{"formula": "amorphous In-Ga-Zn-O (In:Ga:Zn = 1:4:1)", "case": "O atom (neighbours Ga at 1.86 Å (which has 4 O), Ga at 1.97 Å (5 O), In at 2.06 Å (5 O)), undefected host, quenched structure no. 3, broadening width 1 eV, energies corrected to reproduce the experimental peak in ZnO", "xc": "r2SCAN with half a core hole", "remark": "such values missed their lab check; a learned potential made the glass", "oxygen K-edge XAS onset (0.25 Mb cross-section threshold) [eV]": 532.19, "O K-edge absorption centroid position in the 528–548 eV window [eV]": 539.12, "photon energy at the only peak of the oxygen K-edge X-ray absorption spectrum [eV]": 536.4}